First-principles data

Fe4CoPt3 (I4/mmm) by r²SCAN => elastic constant (C11) 254 GPa, elastic constant (C12) 166 GPa, elastic constant (C13) 180 GPa, elastic constant (C33) 290 GPa, elastic constant (C44) 84.2 GPa, elastic constant (C66) 76.6 GPa
MnNb2O6 (C2/m) by r2SCAN+U => elastic constant (C11) 189 GPa, elastic constant (C12) 85.4 GPa, elastic constant (C13) 82.2 GPa, elastic constant (C22) 261 GPa, elastic constant (C23) 65.5 GPa, elastic constant (C33) 149 GPa
Hf2PSe (R3m) by r²SCAN => elastic constant (C11) 200 GPa, elastic constant (C12) 69.8 GPa, elastic constant (C13) 106 GPa, elastic constant (C33) 208 GPa, elastic constant (C44) 76.5 GPa, elastic constant (C14) -20.9 GPa
BaSrRhP (Amm2) by r2SCAN+rVV10 => elastic constant (C44) 22.5 GPa, elastic constant (C55) 10.1 GPa, elastic constant (C66) 14.8 GPa
YGa2Al (P4/mmm) by r²SCAN => elastic constant (C11) 135 GPa, elastic constant (C12) 38.1 GPa, elastic constant (C13) 41.9 GPa, elastic constant (C33) 159 GPa, elastic constant (C44) 45.1 GPa, elastic constant (C66) 48.5 GPa
MgTiIrIn (F-43m, No. 216) by r²SCAN => elastic constant (C11) 172 GPa, elastic constant (C12) 134 GPa, elastic constant (C44) 78.9 GPa
MgGeF4 (C2) by r2SCAN+rVV10 => elastic constant (C46) -8.1 GPa
(NH4)2TiP4O13 (P-1) by r2SCAN+rVV10 => elastic constant (C44) 18.6 GPa, elastic constant (C55) 18.7 GPa, elastic constant (C66) 33.3 GPa, elastic constant (C14) 7.4 GPa, elastic constant (C15) -10.8 GPa, elastic constant (C16) -11.2 GPa